Computed values

compound & symmetry & case & functional & remark & result \\
\hline
Na$_{2}$Te$_{2}$O$_{7}$ & Imma, No. 74 & - & HSEsol & - & theoretical maximum gap around the Fermi energy 2.631 eV; theoretical E$_{LUMO}$ − E$_{HOMO}$ 2.631 eV \\
TiPd2 & I4/mmm & Cd substituting for Ti, 20% Cd & HSE & - & electronic DOS in a window of about ±0.4 eV centered on the Fermi energy 0.495 states/eV per atom \\
(110)-oriented YMnAu$_{4}$ surface & P4/mmm, No. 123 & 5.0 Å thin film & r²SCAN & - & nearest-neighbor distance averaged over all atoms 2.841 angstrom; z$_{max}$ − z$_{min}$ of the slab's atomic positions 2.704 angstrom; minimum distance between any two atoms 2.745 angstrom \\
Cu3Au5In & Imm2 & - & GGA-PBEsol & - & V/N 16 A^3/atom \\
(001) Ni$_{2}$CoSe$_{4}$ surface & C2/m, No. 12 & 5.3 Å thick & r2SCAN+SOC & - & E$_{vac}$ − E$_{F}$ 5.3 eV \\
Ca4PtAu & - & (001) film, about 11 Å thick (on the ordered crystal's own axes), with Cd for the outermost Ca & HSE & - & electronic DOS in a window of about ±0.2 eV centered on the Fermi energy 0.508 states/eV per atom \\
chalcopyrite zinc tin diarsenide & - & Ge$_{\mathrm{As}}$ center, 1 in every 16 substituted & optB86b-vdW & doubtful: it includes the strain energy of another functional's geometry & energy of substitution 0.8 eV \\
rock-salt scandium monoselenide & Fm-3m, No. 225 & Te$_{\mathrm{Se}}$ center, 1 in every 16 substituted & BEEF-vdW & - & energy of substitution 1.2 eV \\
(100) ZnMg$_{2}$N$_{2}$ surface & I4/mmm, No. 139 & 4.7 Å thick & r²SCAN & - & E$_{vac}$ − E$_{F}$ 3.9 eV \\
kesterite AZTS & - & Pb$_{\mathrm{Sn}}$ center, 1 in every 4 substituted & HSE & doubtful: it includes the strain energy of another functional's geometry & energy of substitution 1.2 eV \\
CrIr5 & Cmmm & (010) surface, 17.0 Å film & HSE & - & magnetic moment 0.2 Bohr magnetons per atom \\
(110) MoNb$_{2}$Ti surface & Fm-3m, No. 225 & 11.3 Å thick & HSE & - & theoretical VBM–CBM gap 0.0 eV \\